Within ωB97M-V/SMD//B3LYP-D4, the aqueous cleavage of the Ga-O bond of GaCl2(H2O)-OGa(OH)2(H2O) (a cluster model of Ga2O3) by OH⁻ (3 further explicit waters, etchant at 1 mol/L, hydrolysis) (remark: this method missed its lab check; the metal has fewer neighbors than in many solids, so may react far more easily than its film; the metal may hold too few waters; ωB97M-V's barriers on metals are below measured ones; forms with a further bridge, which can be much lower, were left out) is found to have a gas-phase electronic term ΔE‡_gas of the Gibbs energy of activation at 25 °C of 48.9 kJ mol⁻¹, a continuum solvation contribution to the Gibbs energy of activation at 25 °C of -22.5 kJ mol⁻¹, a ZPE contribution to ΔG‡ at 25 °C of -1.0 kJ mol⁻¹, a thermal enthalpy term ΔH‡_therm of the Gibbs energy of activation at 25 °C of -2.4 kJ mol⁻¹ and a ΔG‡ − ΔH‡ at 25 °C (entropic term, −TΔS‡) of 4.7 kJ mol⁻¹.

Within ωB97M-V/SMD//B3LYP-D4, the aqueous SiH2(GeH3)-GeH3 + OH⁻ reaction (Si–Ge cleavage, SiGe cluster model) (4 further explicit waters, etchant at 1 mol/L, associative path) (remark: this method missed its lab check; ωB97M-V's barriers for Ge and SiGe are far above those from measured etch rates) is found to have a gas-phase electronic term ΔE‡_gas of the Gibbs energy of activation at 25 °C of -56.8 kJ mol⁻¹, a continuum solvation contribution to the Gibbs energy of activation at 25 °C of 44.3 kJ mol⁻¹, a ZPE contribution to ΔG‡ at 25 °C of 9.5 kJ mol⁻¹, a thermal enthalpy term ΔH‡_therm of the Gibbs energy of activation at 25 °C of -0.8 kJ mol⁻¹ and a ΔG‡ − ΔH‡ at 25 °C (entropic term, −TΔS‡) of 54.9 kJ mol⁻¹.

the aqueous cleavage of the Si-Si bond of SiH(SiH3)2-SiH3 (a cluster model of silicon) by F⁻ (2 further explicit waters, etchant at 1 mol/L, associative path) was studied in ωB97M-V/SMD//B3LYP-D4 (remark: this method missed its lab check), where its gas-phase electronic term ΔE‡_gas of the Gibbs energy of activation at 25 °C equals -48.1 kJ mol⁻¹, its continuum solvation contribution to the Gibbs energy of activation at 25 °C equals 92.2 kJ mol⁻¹, its ZPE contribution to ΔG‡ at 25 °C equals 1.3 kJ mol⁻¹, its thermal enthalpy term ΔH‡_therm of the Gibbs energy of activation at 25 °C equals 1.5 kJ mol⁻¹ and its ΔG‡ − ΔH‡ at 25 °C (entropic term, −TΔS‡) equals 47.4 kJ mol⁻¹.

Within ωB97M-V/SMD//B3LYP-D4, the aqueous cleavage of the Ga-O bond of Ga(OH)2(H2O)-OZn(OH)(H2O)2 (a cluster model of an oxide of In, Ga, Zn or Sn, such as IGZO or ITO) by H2O2 (keeping its O-O bond) (3 further explicit waters, etchant at 1 mol/L, a path on which the metal first binds the new group) (remark: this method missed its lab check; the metal has fewer neighbors than in many solids, so may react far more easily than its film; the metal may hold too few waters; ωB97M-V's barriers on metals are below measured ones; forms with a further bridge, which can be much lower, were left out) is found to have a gas-phase electronic term ΔE‡_gas of the Gibbs energy of activation at 25 °C of 142.6 kJ mol⁻¹, a continuum solvation contribution to the Gibbs energy of activation at 25 °C of -97.5 kJ mol⁻¹, a ZPE contribution to ΔG‡ at 25 °C of -7.8 kJ mol⁻¹, a thermal enthalpy term ΔH‡_therm of the Gibbs energy of activation at 25 °C of 2.1 kJ mol⁻¹ and a ΔG‡ − ΔH‡ at 25 °C (entropic term, −TΔS‡) of -3.1 kJ mol⁻¹.

Within ωB97M-V/SMD//B3LYP-D4, the aqueous cleavage of the Si-P bond of SiH2(OH)-PH2 (a cluster model of phosphorus-doped silicon) by OH⁻ with N(CH3)4⁺ (3 further explicit waters, etchant at 1 mol/L, its parts already together, associative path) (remark: this method missed its lab check) is found to have a gas-phase electronic term ΔE‡_gas of the Gibbs energy of activation at 25 °C of 36.1 kJ mol⁻¹, a continuum solvation contribution to the Gibbs energy of activation at 25 °C of 9.7 kJ mol⁻¹, a ZPE contribution to ΔG‡ at 25 °C of 0.4 kJ mol⁻¹, a thermal enthalpy term ΔH‡_therm of the Gibbs energy of activation at 25 °C of -4.8 kJ mol⁻¹ and a ΔG‡ − ΔH‡ at 25 °C (entropic term, −TΔS‡) of 11.9 kJ mol⁻¹.

Within ωB97M-V/SMD//B3LYP-D4, the aqueous cleavage of the In-N bond of InCl2(H2O)-NHIn(OH)2(H2O) (a cluster model of InN) by H3PO4 (3 further explicit waters, etchant at 1 mol/L, a path on which the metal first binds the new group) (remark: this method missed its lab check; the metal has fewer neighbors than in many solids, so may react far more easily than its film; the metal may hold too few waters; ωB97M-V's barriers on metals are below measured ones; forms with a further bridge, which can be much lower, were left out) is found to have a gas-phase electronic term ΔE‡_gas of the Gibbs energy of activation at 25 °C of -14.2 kJ mol⁻¹, a continuum solvation contribution to the Gibbs energy of activation at 25 °C of 91.7 kJ mol⁻¹, a ZPE contribution to ΔG‡ at 25 °C of -4.5 kJ mol⁻¹, a thermal enthalpy term ΔH‡_therm of the Gibbs energy of activation at 25 °C of 0.4 kJ mol⁻¹ and a ΔG‡ − ΔH‡ at 25 °C (entropic term, −TΔS‡) of -1.6 kJ mol⁻¹.

Within ωB97M-V/SMD//B3LYP-D4, the aqueous oxidation of the Si-Si bond of SiH(OH)-SiH2 in the ring SiH(OH)(SiH2)3 (a cluster model of amorphous silicon) by H2O2 (3 further explicit waters, etchant at 1 mol/L, multistep oxidation) (remark: this method missed its lab check) is found to have a gas-phase electronic term ΔE‡_gas of the Gibbs energy of activation at 25 °C of -12.4 kJ mol⁻¹, a continuum solvation contribution to the Gibbs energy of activation at 25 °C of 38.1 kJ mol⁻¹, a ZPE contribution to ΔG‡ at 25 °C of -2.1 kJ mol⁻¹, a thermal enthalpy term ΔH‡_therm of the Gibbs energy of activation at 25 °C of -3.1 kJ mol⁻¹ and a ΔG‡ − ΔH‡ at 25 °C (entropic term, −TΔS‡) of 59.2 kJ mol⁻¹.

silicon-germanium bond oxidation by an aqueous etchant of H2O2 plus NH3 in the SiH(GeH3)(OH)-GeH3 cluster used to model SiGe (3 further explicit waters, etchant at 1 mol/L, its parts already together, multistep oxidation) was studied in ωB97M-V/SMD//B3LYP-D4 (remark: this method missed its lab check; ωB97M-V's barriers for Ge and SiGe are far above those from measured etch rates), where its gas-phase electronic term ΔE‡_gas of the Gibbs energy of activation at 25 °C equals -19.7 kJ mol⁻¹, its continuum solvation contribution to the Gibbs energy of activation at 25 °C equals 0.0 kJ mol⁻¹, its ZPE contribution to ΔG‡ at 25 °C equals 7.9 kJ mol⁻¹, its thermal enthalpy term ΔH‡_therm of the Gibbs energy of activation at 25 °C equals -1.4 kJ mol⁻¹ and its ΔG‡ − ΔH‡ at 25 °C (entropic term, −TΔS‡) equals 60.3 kJ mol⁻¹.

Within ωB97M-V/SMD//B3LYP-D4, the oxidation in water of the germanium–hydrogen bond of GeH2(GeH3)-H, a cluster representing germanium, by H2SO5 (3 further explicit waters, etchant at 1 mol/L, its parts already together, one-step oxidation) (remark: this method missed its lab check; B3LYP-D4 and ωB97M-V disagree, so the saddle may be misplaced; probably too high, as this functional overestimates saddles with a long O-O bond; ωB97M-V's barriers for Ge and SiGe are far above those from measured etch rates) is found to have a gas-phase electronic term ΔE‡_gas of the Gibbs energy of activation at 25 °C of 112.2 kJ mol⁻¹, a continuum solvation contribution to the Gibbs energy of activation at 25 °C of -25.4 kJ mol⁻¹, a ZPE contribution to ΔG‡ at 25 °C of -7.7 kJ mol⁻¹, a thermal enthalpy term ΔH‡_therm of the Gibbs energy of activation at 25 °C of 2.6 kJ mol⁻¹ and a ΔG‡ − ΔH‡ at 25 °C (entropic term, −TΔS‡) of 43.4 kJ mol⁻¹.

Within ωB97M-V/SMD//B3LYP-D4, the aqueous cleavage of the Si-Si bond of Si(OH)2-Si on an edge of a ten-atom cage cut from silicon and capped with H, as on a (100) face (a cluster model of silicon) by NH2O⁻ (3 further explicit waters, etchant at 1 mol/L, associative path) (remark: this method missed its lab check) is found to have a gas-phase electronic term ΔE‡_gas of the Gibbs energy of activation at 25 °C of 14.8 kJ mol⁻¹, a continuum solvation contribution to the Gibbs energy of activation at 25 °C of 23.6 kJ mol⁻¹, a ZPE contribution to ΔG‡ at 25 °C of -1.0 kJ mol⁻¹, a thermal enthalpy term ΔH‡_therm of the Gibbs energy of activation at 25 °C of -4.4 kJ mol⁻¹ and a ΔG‡ − ΔH‡ at 25 °C (entropic term, −TΔS‡) of 10.6 kJ mol⁻¹.

Within ωB97M-V/SMD//B3LYP-D4, Si(CH2Cl)(CH3)2-OSiH3 (cluster model of a silylated oxide or low-k film) undergoing Si-O bond cleavage in water by HF with H3O⁺ (3 further explicit waters, etchant at 1 mol/L, its parts already together, direct path with no adduct) (remark: this method missed its lab check) is found to have a gas-phase electronic term ΔE‡_gas of the Gibbs energy of activation at 25 °C of -7.0 kJ mol⁻¹, a continuum solvation contribution to the Gibbs energy of activation at 25 °C of 27.4 kJ mol⁻¹, a ZPE contribution to ΔG‡ at 25 °C of 6.0 kJ mol⁻¹, a thermal enthalpy term ΔH‡_therm of the Gibbs energy of activation at 25 °C of 0.2 kJ mol⁻¹ and a ΔG‡ − ΔH‡ at 25 °C (entropic term, −TΔS‡) of 55.0 kJ mol⁻¹.

Within ωB97M-V/SMD//B3LYP-D4, the aqueous reaction Si(OH)3-NH2 + HF2⁻ (Si–N scission, SiN_x cluster model) (1 further explicit water, etchant at 1 mol/L, associative path) (remark: this method missed its lab check; with so few waters the barrier may be far off; ωB97M-V's Si-N barriers are far below those from measured etch rates) is found to have a gas-phase electronic term ΔE‡_gas of the Gibbs energy of activation at 25 °C of -73.5 kJ mol⁻¹, a continuum solvation contribution to the Gibbs energy of activation at 25 °C of 56.2 kJ mol⁻¹, a ZPE contribution to ΔG‡ at 25 °C of 12.6 kJ mol⁻¹, a thermal enthalpy term ΔH‡_therm of the Gibbs energy of activation at 25 °C of -2.5 kJ mol⁻¹ and a ΔG‡ − ΔH‡ at 25 °C (entropic term, −TΔS‡) of 54.3 kJ mol⁻¹.

Within ωB97M-V/SMD//B3LYP-D4, the aqueous cleavage of the Ge-Si bond of Ge(OH)F2-SiH3 (a cluster model of SiGe) by OH⁻ (3 further explicit waters, etchant at 1 mol/L, associative path) (remark: this method missed its lab check; ωB97M-V's barriers for Ge and SiGe are far above those from measured etch rates) is found to have a gas-phase electronic term ΔE‡_gas of the Gibbs energy of activation at 25 °C of 142.4 kJ mol⁻¹, a continuum solvation contribution to the Gibbs energy of activation at 25 °C of 20.9 kJ mol⁻¹, a ZPE contribution to ΔG‡ at 25 °C of -10.8 kJ mol⁻¹, a thermal enthalpy term ΔH‡_therm of the Gibbs energy of activation at 25 °C of -0.7 kJ mol⁻¹ and a ΔG‡ − ΔH‡ at 25 °C (entropic term, −TΔS‡) of -0.3 kJ mol⁻¹.

the aqueous cleavage of the Zn-O bond of Zn(OH)(H2O)2-OZn(OH)(H2O)2 (a cluster model of an oxide of In, Ga, Zn or Sn, such as IGZO or ITO) by H2SO4 (3 further explicit waters, etchant at 1 mol/L, its parts already together, a path on which the metal first binds the new group) was studied in ωB97M-V/SMD//B3LYP-D4 (remark: this method missed its lab check; the metal has fewer neighbors than in many solids, so may react far more easily than its film; the metal may hold too few waters; ωB97M-V's barriers on metals are below measured ones; forms with a further bridge, which can be much lower, were left out), where its gas-phase electronic term ΔE‡_gas of the Gibbs energy of activation at 25 °C equals -22.5 kJ mol⁻¹, its continuum solvation contribution to the Gibbs energy of activation at 25 °C equals 47.3 kJ mol⁻¹, its ZPE contribution to ΔG‡ at 25 °C equals 1.2 kJ mol⁻¹, its thermal enthalpy term ΔH‡_therm of the Gibbs energy of activation at 25 °C equals -6.3 kJ mol⁻¹ and its ΔG‡ − ΔH‡ at 25 °C (entropic term, −TΔS‡) equals 13.1 kJ mol⁻¹.

Within ωB97M-V/SMD//B3LYP-D4, the aqueous cleavage of the Zn-O bond of Zn(OH)(H2O)2-OZn(OH)(H2O)2 (a cluster model of an oxide of In, Ga, Zn or Sn, such as IGZO or ITO) by H2O2 (keeping its O-O bond) (3 further explicit waters, etchant at 1 mol/L, a path on which the metal first binds the new group) (remark: this method missed its lab check; the metal has fewer neighbors than in many solids, so may react far more easily than its film; the metal may hold too few waters; ωB97M-V's barriers on metals are below measured ones; forms with a further bridge, which can be much lower, were left out) is found to have a gas-phase electronic term ΔE‡_gas of the Gibbs energy of activation at 25 °C of 15.2 kJ mol⁻¹, a continuum solvation contribution to the Gibbs energy of activation at 25 °C of 13.5 kJ mol⁻¹, a ZPE contribution to ΔG‡ at 25 °C of 0.3 kJ mol⁻¹, a thermal enthalpy term ΔH‡_therm of the Gibbs energy of activation at 25 °C of -3.7 kJ mol⁻¹ and a ΔG‡ − ΔH‡ at 25 °C (entropic term, −TΔS‡) of 5.6 kJ mol⁻¹.

HCl-induced splitting of Al(OH)2(H2O)-SbH2 (AlSb model cluster) at its Al–Sb bond under aqueous conditions (3 further explicit waters, etchant at 1 mol/L, its parts already together, a path on which the metal first binds the new group) was studied in ωB97M-V/SMD//B3LYP-D4 (remark: this method missed its lab check; the metal has fewer neighbors than in many solids, so may react far more easily than its film; the metal may hold too few waters; ωB97M-V's barriers on metals are below measured ones), where its gas-phase electronic term ΔE‡_gas of the Gibbs energy of activation at 25 °C equals 43.0 kJ mol⁻¹, its continuum solvation contribution to the Gibbs energy of activation at 25 °C equals -9.9 kJ mol⁻¹, its ZPE contribution to ΔG‡ at 25 °C equals -1.3 kJ mol⁻¹, its thermal enthalpy term ΔH‡_therm of the Gibbs energy of activation at 25 °C equals -1.5 kJ mol⁻¹ and its ΔG‡ − ΔH‡ at 25 °C (entropic term, −TΔS‡) equals 3.7 kJ mol⁻¹.

Within ωB97M-V/SMD//B3LYP-D4, Si(CH3)(OH)2–OSi(OH)3 + H2F3⁻(aq) (Si–O cleavage, low-k SiCOH cluster model) (3 further explicit waters, etchant at 1 mol/L, associative path) (remark: this method missed its lab check) is found to have a gas-phase electronic term ΔE‡_gas of the Gibbs energy of activation at 25 °C of 94.2 kJ mol⁻¹, a continuum solvation contribution to the Gibbs energy of activation at 25 °C of -32.1 kJ mol⁻¹, a ZPE contribution to ΔG‡ at 25 °C of -2.5 kJ mol⁻¹, a thermal enthalpy term ΔH‡_therm of the Gibbs energy of activation at 25 °C of -1.7 kJ mol⁻¹ and a ΔG‡ − ΔH‡ at 25 °C (entropic term, −TΔS‡) of 3.5 kJ mol⁻¹.

Si–Si bond cleavage by water in the Si cluster model Si(OH)3-SiH2SiH3 in the aqueous phase (3 further explicit waters, in pure water, associative path) was studied in ωB97M-V/SMD//B3LYP-D4 (remark: this method missed its lab check), where its gas-phase electronic term ΔE‡_gas of the Gibbs energy of activation at 25 °C equals 40.6 kJ mol⁻¹, its continuum solvation contribution to the Gibbs energy of activation at 25 °C equals -7.0 kJ mol⁻¹, its ZPE contribution to ΔG‡ at 25 °C equals 9.5 kJ mol⁻¹, its thermal enthalpy term ΔH‡_therm of the Gibbs energy of activation at 25 °C equals -4.5 kJ mol⁻¹ and its ΔG‡ − ΔH‡ at 25 °C (entropic term, −TΔS‡) equals 51.6 kJ mol⁻¹.

Within ωB97M-V/SMD//B3LYP-D4, the aqueous cleavage of the Si-O bond of Si(C6H5)(OH)2-OSiH3 (a cluster model of a low-k film or a silane's monolayer) by water (helped by H3PO4) (3 further explicit waters, etchant at 1 mol/L, associative path) (remark: this method missed its lab check) is found to have a gas-phase electronic term ΔE‡_gas of the Gibbs energy of activation at 25 °C of -47.5 kJ mol⁻¹, a continuum solvation contribution to the Gibbs energy of activation at 25 °C of 57.5 kJ mol⁻¹, a ZPE contribution to ΔG‡ at 25 °C of 12.8 kJ mol⁻¹, a thermal enthalpy term ΔH‡_therm of the Gibbs energy of activation at 25 °C of -5.6 kJ mol⁻¹ and a ΔG‡ − ΔH‡ at 25 °C (entropic term, −TΔS‡) of 70.6 kJ mol⁻¹.

Within ωB97M-V/SMD//B3LYP-D4, H3O⁺-assisted hydrolysis of Ti(OH)3–OTi(OH)3 (a cluster mimicking TiO2) at the Ti–O bond in water (1 further explicit water, etchant at 1 mol/L, hydrolysis) (remark: this method missed its lab check; the metal has fewer neighbors than in many solids, so may react far more easily than its film; the metal may hold too few waters; with so few waters the barrier may be far off; ωB97M-V's barriers on metals are below measured ones; forms with a further bridge, which can be much lower, were left out) is found to have a gas-phase electronic term ΔE‡_gas of the Gibbs energy of activation at 25 °C of 50.2 kJ mol⁻¹, a continuum solvation contribution to the Gibbs energy of activation at 25 °C of -7.1 kJ mol⁻¹, a ZPE contribution to ΔG‡ at 25 °C of 4.4 kJ mol⁻¹, a thermal enthalpy term ΔH‡_therm of the Gibbs energy of activation at 25 °C of -4.8 kJ mol⁻¹ and a ΔG‡ − ΔH‡ at 25 °C (entropic term, −TΔS‡) of 9.0 kJ mol⁻¹.

Within ωB97M-V/SMD//B3LYP-D4, the aqueous oxidation of the Ge-Si bond of GeH2(SiH3)-SiH3 (a cluster model of SiGe) by H2O2 (4 further explicit waters, etchant at 1 mol/L, multistep oxidation) (remark: this method missed its lab check; ωB97M-V's barriers for Ge and SiGe are far above those from measured etch rates) is found to have a gas-phase electronic term ΔE‡_gas of the Gibbs energy of activation at 25 °C of 82.8 kJ mol⁻¹, a continuum solvation contribution to the Gibbs energy of activation at 25 °C of -14.3 kJ mol⁻¹, a ZPE contribution to ΔG‡ at 25 °C of -0.7 kJ mol⁻¹, a thermal enthalpy term ΔH‡_therm of the Gibbs energy of activation at 25 °C of -1.0 kJ mol⁻¹ and a ΔG‡ − ΔH‡ at 25 °C (entropic term, −TΔS‡) of 53.2 kJ mol⁻¹.